Computed values

YAl₃N₄ in Cm, no. 8, N-site C (site 3 of 8), with 12.5% carbon by MS2 => cell spin magnetic moment 1 μB, largest local magnetic moment (spin contribution) 0.338 μB
sulvanite-type copper tantalum sulfide, neutral Cu on the Ta site, 32-atom simulation cell by GGA-PBE => cell spin magnetic moment 2 μB, largest local magnetic moment (spin contribution) 0.256 μB
SiGe15 in P3m1, neutral Ge vacancy (site 9 of 15), 48-atom cell by GGA-PBEsol (remark: doubtful) => cell spin magnetic moment 0.223 μB, largest local magnetic moment (spin contribution) 0.021 μB
ordered In₀.₅Ga₀.₅Se₀.₅Te₀.₅ in P3m1, no. 156, Te-site As (site 2 of 4), with 25% arsenic by LDA (remark: doubtful) => cell spin magnetic moment 0.053 μB, largest local magnetic moment (spin contribution) 0.011 μB
tungsten disulfide in P6₃/mmc, no. 194, W-site Fe, 1 out of 8 by PBE+D3(BJ) => cell spin magnetic moment 2.004 μB, largest local magnetic moment (spin contribution) 1.743 μB
In2GaPAs2 in Imm2, neutral As vacancy (next to 2 Ga and 2 In), 30-atom cell by GGA-PBEsol (remark: doubtful) => cell spin magnetic moment 0.461 μB, largest local magnetic moment (spin contribution) 0.029 μB
ordered AgIn₀.₅Ga₀.₅O₂ in P6̄m2, no. 187, O-site N (site 2 of 4), with 12.5% nitrogen by optB88-vdW => cell spin magnetic moment 0.951 μB, largest local magnetic moment (spin contribution) 0.456 μB
GeSi₂N₄ in Cc, no. 9, N-site C (site 2 of 4), with 12.5% carbon by GGA-PBE (remark: doubtful) => cell spin magnetic moment 0.200 μB, largest local magnetic moment (spin contribution) 0.074 μB
InGaAlAs₃ in P3m1, no. 156, Al-site Zn (site 2 of 2), with 25% zinc by GGA-PBEsol (remark: doubtful) => cell spin magnetic moment 0.251 μB, largest local magnetic moment (spin contribution) 0.048 μB
Tl₃Al₃P₃SbAs₂ in P31m, no. 157, neutral As-site vacancy, 36-atom simulation cell by HSEsol => cell spin magnetic moment 1 μB, largest local magnetic moment (spin contribution) 0.053 μB
antimony sulfobromide in Pnma, no. 62, neutral S on the Br site, 24-atom simulation cell by PBE+D3(BJ) => cell spin magnetic moment 0.999 μB, largest local magnetic moment (spin contribution) 0.220 μB
ordered Ga₀.₂₅Al₀.₇₅N in P4̄3m, no. 215, N-site C, with 6.25% carbon by GGA-PBEsol => cell spin magnetic moment 0.999 μB, largest local magnetic moment (spin contribution) 0.248 μB